Computed values

Task: estimate the PET-OMAD-S (machine-learned potential) result for InGa4Sb5 [I-4].
Answer: shear modulus (Hill average) 24.32 GPa, Young's modulus (Hill average) 62.14 GPa, elastic constant C11 73.62 GPa, elastic constant C12 30.11 GPa, elastic constant C13 36.03 GPa and elastic constant C33 67.65 GPa

Q: What does PET-MAD-S 1.6 (machine-learned potential) give for Sr2YLaIr [P4/mmm]?
A: The shear modulus (Hill average) is 14.35 GPa, the Young's modulus (Hill average) is 37.72 GPa, the elastic constant C11 is 59.43 GPa, the elastic constant C12 is 5.85 GPa, the elastic constant C13 is 29.26 GPa and the elastic constant C33 is 70.48 GPa.

Q: What does PET-OMat-S (machine-learned potential) give for ZrTi2TaGe2 [P4mm]?
A: The shear modulus (Hill average) is 64.28 GPa, the Young's modulus (Hill average) is 167.4 GPa, the elastic constant C11 is 182.1 GPa, the elastic constant C12 is 139.2 GPa, the elastic constant C13 is 88.10 GPa and the elastic constant C33 is 280.8 GPa.

Q: What does PET-OMat-S (machine-learned potential) give for V6GeAs [Pm-3]?
A: The shear modulus (Hill average) is 71.16 GPa, the Young's modulus (Hill average) is 186.4 GPa, the elastic constant C11 is 259.3 GPa, the elastic constant C12 is 115.0 GPa, the elastic constant C44 is 70.51 GPa and the Poisson's ratio (Hill average) is 0.310.